Calculated properties

When substitutional Mn on the Mo site (Mn_Mo) (next to 1 Mo, 4 Si, 6 Ta and 4 Zr) in Zr3Ta3Mo2Si4 (space group Amm2, no. 38) (1 of 4 replaced) is calculated with DFT-PBEsol, the lattice constant a is 5.103 Å, the lattice constant b is 8.663 Å, the lattice constant c is 8.846 Å, the mean distance from the doped site to its 15 nearest neighbours is 3.013 Å and the change in volume per atom is -0.343 %.
We ran DFT-PBE on substitutional vanadium on the Hf site (next to 2 C and 1 N) in Hf2Ti2CN (space group Pm, no. 6) (25% V doping) and found that its lattice constant a is 5.118 Å, its lattice constant b is 3.150 Å, its lattice constant c is 5.118 Å, its mean distance from the doped site to its 3 nearest neighbours is 2.088 Å and its change in volume per atom is -4.527 %.
When RhIrO4 (space group Cmmm, no. 65) is calculated with DFT-PBEsol, the lattice constant a is 6.310 Å, the lattice constant b is 6.363 Å and the lattice constant c is 3.122 Å.
When substitutional B on the C site (B_C) in HfWCN (space group P3m1, no. 156) (1 of 9 replaced) is calculated with DFT (r2SCAN), the lattice constant a is 2.995 Å, the lattice constant c is 5.789 Å, the mean distance from the doped site to its 6 nearest neighbours is 2.269 Å and the change in volume per atom is 0.596 %.
We ran DFT-PBE on F substituting for O (3-fold site) in ZrO2 (space group Pca21) (6.25% F) and found that its lattice constant a is 5.323 Å, its lattice constant b is 5.114 Å, its lattice constant c is 5.162 Å, its mean distance from the doped site to its 3 nearest neighbours is 2.259 Å and its change in volume per atom is 0.810 %.
When YNi2B2C (space group I4/mmm, no. 139) is calculated with DFT-PBE, the lattice constant a is 3.545 Å, the lattice constant c is 10.41 Å, the density is 6.093 g/cm³, the mean distance to the nearest neighbour is 1.861 Å and the shortest distance between two atoms is 1.494 Å. Experiment gives YNi2B2C (I4/mmm) a = 3.53, c = 10.57 Å (body-centered tetragonal, single crystal, x-ray diffraction).
When Hg substituting for Ga in zinc-blende GaN (space group F-43m) (1 in 16) is calculated with DFT-PBE, the lattice constant a is 4.588 Å, the mean distance from the doped site to its 4 nearest neighbours is 2.239 Å and the change in volume per atom is 2.623 %.
We ran DFT-PBEsol on TaSiAs (space group P4/nmm, no. 129) and found that its lattice constant a is 3.480 Å, its lattice constant c is 7.853 Å, its density is 9.918 g/cm³, its mean distance to the nearest neighbour is 2.596 Å and its shortest distance between two atoms is 2.461 Å. In the lab, it shows a = 3.499, c = 7.857 Å (tetragonal).
We ran DFT (r2SCAN) on substitutional W on the Nb site (W_Nb) in HfNbCN (space group P3m1, no. 156) (25% W doping) and found that its lattice constant a is 3.089 Å, its lattice constant c is 5.459 Å, its mean distance from the doped site to its 6 nearest neighbours is 2.200 Å and its change in volume per atom is -1.171 %.
We ran DFT-PBE on Cd3Ga2SnO8 (space group Cm, no. 8) and found that its lattice constant a is 18.37 Å, its lattice constant b is 3.400 Å, its lattice constant c is 6.045 Å, its density is 6.412 g/cm³, its mean distance to the nearest neighbour is 2.052 Å and its β of the conventional cell is 97.03 °.
We ran DFT-PBE on substitutional Ga on the Pb site (Ga_Pb) in PdPb2 (space group I4/mcm, no. 140) (1 of 16 replaced) and found that its lattice constant a is 6.971 Å, its lattice constant c is 5.927 Å, its mean distance from the doped site to its 15 nearest neighbours is 3.395 Å and its change in volume per atom is -1.543 %.
When Ge substituting for P in In4AsP3 (space group P-43m) (1 in 12) is calculated with DFT-PBE, the lattice constant a is 6.017 Å, the mean distance from the doped site to its 4 nearest neighbours is 2.621 Å and the change in volume per atom is 0.784 %.